{"compound": "hexagonal cobalt metal", "space_group": "P6_3/mmc", "system": "(0001) cleavage through a layer of substitutional Ga on Co sites, Ga areal density 4.78 nm⁻², i.e. 1 per 4 in-plane primitive cells, uncharged cell, interlayer spacing 1.98 Å at the cut", "method": "r2SCAN+rVV10 on rescaled PBEsol geometries", "remark": "not checked against measurements", "change in work of separation per Ga solute atom vs. the undoped crystal, without surface relaxation [eV]": -0.90, "σ_max of the rigid traction–separation curve (estimated at the PBEsol peak position) [GPa]": 32.0, "relative change in peak traction with respect to the pure crystal, estimated at the PBEsol peak opening [%]": -13.2}